compound	space group	case	method	remark	result	experimental value
Pt3Ni4Cu	I4/mmm	P = 15 GPa	rVV10	-	density of electronic states g(E) within roughly 0.2 eV on either side of the Fermi level 1.543 states/eV per atom; DOS spin polarization near EF -45.16 %; maximum site-projected spin moment 0.584 μ_B	-
BaLaGe2	Cmcm	-	PET-OMat-S (machine-learned potential)	-	E_f -0.72 eV/atom	-
Ni3Fe	P63/mmc	-	PET-OMat-S (machine-learned potential)	-	E_f -0.08 eV/atom	-
V4AgAuS8	Cm	-	LDA	-	density of electronic states g(E) within roughly 0.4 eV on either side of the Fermi level 0.589 states/eV per atom	-
C5H10N2Te2	C2/c	P = 2 GPa	HSE06+D3(BJ)	-	average electron effective mass 1.31 m_0	-
GaVO4	I41/amd	-	vdW-DF-C09	-	theoretical minimum vertical band gap 3.352 eV	-
Y6ScInN8	P2/m	-	HSE06	-	a 5.902 Å; lattice parameter b 3.402 Å; lattice parameter c 11.20 Å; theoretical density 6.037 g/cm^3; average nearest-neighbor distance 2.382 Å; lattice parameter β (conventional cell) 99.86 degrees	-
Pb2Zn2SSe3	P3m1	-	mTASK	-	hole effective mass (harmonic mean over directions) 0.622 m_0	-
FePt2Pd6	C2/m	shear strain of +4.5% between the [001] and [010] directions	HSE06	-	theoretical energy gap 0.00 eV	-
WNbCN	P4/mmm	-	PBEsol	-	density of electronic states g(E) within roughly 0.4 eV on either side of the Fermi level 0.507 states/eV per atom	-
GaAl3BSb5	R3m	-	vdW-DF	-	density of electronic states g(E) within roughly 0.2 eV on either side of the Fermi level 0.035 states/eV per atom	-
Ni4Pd3In3	P2/m	-	r2SCAN	-	density of electronic states g(E) within roughly 0.2 eV on either side of the Fermi level 0.741 states/eV per atom; G_VRH 32.89 GPa; E_VRH 91.14 GPa; polycrystalline Poisson's ratio ν (Hill average) 0.386; polycrystalline P-wave velocity 4.331 km s⁻¹; polycrystalline shear wave velocity 1.868 km s⁻¹	-
ordered Zr2In0.5Ga0.5	C2/m	-	r2SCAN	-	E_f -0.36 eV/atom	-
ZrMo3S5Te3	P3m1	-	SCAN+rVV10	-	density of electronic states g(E) within roughly 0.4 eV on either side of the Fermi level 0.205 states/eV per atom; DOS spin polarization near EF 23.86 %; maximum site-projected spin moment 0.410 μ_B	-
Co6PtNi	C2/m	-1.2% uniaxial strain parallel to [100]	EAM (force field)	-	atomic volume 11.4 Å³/atom	-
Ta6Nb6PdPt3	R3	-	PBEsol	-	E_f -0.36 eV/atom	-
PdPt4	C2/m	-	r2SCAN	-	average distance from the Pt site to its 12 nearest neighbors 2.782 Å	-
alpha-lead monoxide	-	+1% uniaxial strain parallel to [110]	MN15-L	-	theoretical energy gap 1.52 eV	unstrained PbO (litharge (α, tetragonal), P4/nmm): band gap 1.9 eV
ZnB2O4 (zinc metaborate)	I4/m	-	PBEsol	-	Debye temperature ΘD from the average sound velocity 561.0 K	-
Si2Ge3	R3m	-	r2SCAN	-	theoretical minimum vertical band gap 1.021 eV	-
Hg3ZnSe3Te	Pmm2	-	PBEsol	-	compression modulus 51 GPa	-
AuCl3 (gold trichloride)	P2_1/c	biaxially strained by +2.25% in the (001) plane, cell otherwise fixed	r²SCAN+D3(BJ)	-	theoretical energy gap 1.45 eV	-
Nb3Ta7	C2/m	-	PET-MAD-S 1.6 (machine-learned potential)	-	atomic volume 18.2 Å³/atom	-
TaAs	I41md	-	PBEsol	-	atomic volume 17.1 Å³/atom	-
Cs2TaOCl5	I4mm	-	r2SCAN	doubtful	average electron effective mass 1.75 m_0	-
NbNi2Al3	P4/mmm	-	PBEsol	-	elastic constant C33 211.0 GPa; elastic constant C44 124.7 GPa; polycrystalline Poisson's ratio ν (Hill average) 0.290; polycrystalline P-wave velocity 6.710 km s⁻¹; polycrystalline shear wave velocity 3.647 km s⁻¹; Debye temperature ΘD from the average sound velocity 512.2 K	-
GeS2 (germanium(IV) sulfide)	Pa-3	-	HSE06+D3(BJ)	-	theoretical energy gap 0.00 eV	GeS2 (phase not stated): band gap 3.4 eV
AsPO4	I4_1/a	P = 6 GPa	r2SCAN	doubtful	lattice parameter c 10.87 Å	-
Ca2IrPdZn	Imm2	-	PBEsol	-	a 4.146 Å; lattice parameter b 8.605 Å; lattice parameter c 5.648 Å; theoretical density 7.320 g/cm^3; average nearest-neighbor distance 2.710 Å	-
RuCo2Ni2Si10	R3m	-	MS-B86bl	-	density of electronic states g(E) within roughly 0.4 eV on either side of the Fermi level 0.268 states/eV per atom	-
Au7Cu2	P-31m	-	r2SCAN	-	density of electronic states g(E) within roughly 0.2 eV on either side of the Fermi level 0.257 states/eV per atom	-
MoGa2	P6_222	under biaxial strain of +0.75% in the (0001) plane	PET-OMat-S (machine-learned potential)	-	atomic volume 18.3 Å³/atom	-